First-principles data

Within HSE06, a (101̄0)-cut slab of GaZnNi₄Hf₂ (thickness ~10 Å, Pt replacing the outermost Ni atoms) is found to have a vacuum work function of 4.11 eV.
A neutral Teᵢ center in In₃YLa₂Te₆ in #12 (36 atoms/cell) was studied in HSE06, where its computed max. energy gap near EF equals 0.691 eV and its computed energy gap between occupied and unoccupied states equals 0.691 eV.
BiPS in #62 was studied in MACE-MPA-0 (machine-learned potential) (remark: doubtful: it relaxed to a cell whose proportions differ from the given one's by over 8%), where its G_VRH equals 14.61 GPa, its Young's modulus (Voigt–Reuss–Hill average) equals 37.64 GPa, its ω_max(Γ) of the simulation cell equals 340.3 cm-1, its Poisson's ratio (Hill) equals 0.288, its longitudinal wave velocity of the polycrystalline aggregate equals 2.833 km s⁻¹ and its transverse sound velocity vt of the polycrystalline aggregate equals 1.546 km s⁻¹.
Within PBEsol, GaCu₂BaS₄ in #121 is found to have a bulk modulus of 67 GPa.
Within r2SCAN+SOC, a vanadium atom occupying a silicon lattice site in A15 Mo₃Si (site fraction 1/8) is found to have a substitution energy of 1.54 eV.
A neutral Sn vacancy in Mg2TiSn in P4/mmm (32-atom cell, from the pure elements) was studied in HSE06 (remark: doubtful: it includes the strain energy of another functional's geometry), where its ΔEf equals 2.88 eV.
Ni₂CoB in #1 was studied in r²SCAN, where its ρ equals 8.484 g/cm3, its a equals 4.140 angstrom, its lattice parameter b equals 6.276 angstrom and its unit-cell parameter c equals 6.310 angstrom.
Within r²SCAN, Sc₈P₃Te₃S in #166 is found to have an a of 7.683 angstrom and a unit-cell parameter c of 19.74 angstrom.
Within PBEsol, a neutral Fe_Nb center in Rh₆FeNb in #123 (32-atom cell, μi = μi(pure element)) is found to have a ΔEf of 2.19 eV.
A Cu_Ni center (site 2 of 7) in Ni₇CoGe₄ in #6 (site fraction 1/14) was studied in r2SCAN+rVV10, where its electronic DOS in a window of about ±0.4 eV centered on the Fermi energy equals 0.473 states/eV per atom.
A neutral Moᵢ center in Mo₆CaTe₆ in #174 (26 atoms/cell) was studied in r²SCAN, where its total magnetic moment per cell equals 3.972 Bohr magnetons and its max. atomic spin moment ms equals 3.537 Bohr magnetons.
Within HSE06, the (11-20) surface of BaSrPt in P3m1 (4.4 Å film) is found to have an ionization energy of 2.40 eV.
A neutral Mo vacancy (site 3 of 3) in V2W5Mo5 in C2/m (36-atom cell) was studied in r2SCAN+SOC, where its electronic DOS in a window of about ±0.4 eV centered on the Fermi energy equals 0.539 states/eV per atom.
Within HISS+SOC, Ba₃Se₂Po(101̄0) in #164 (16.4 Å thick layer) is found to have a computed electronic band gap of 1.80 eV.
Within r2SCAN+rVV10+SOC, a Sn_Zn center in ZnIrMg₆ in #139 (site fraction 1/9) is found to have an electronic DOS in a window of about ±0.4 eV centered on the Fermi energy of 0.301 states/eV per atom.
An Ag_Hg center in Ga₂HgSe₃Te in #1 (site fraction 1/5) was studied in PBEsol (remark: doubtful), where its total magnetic moment per cell equals 0.000 Bohr magnetons and its max. atomic spin moment ms equals 0.000 Bohr magnetons.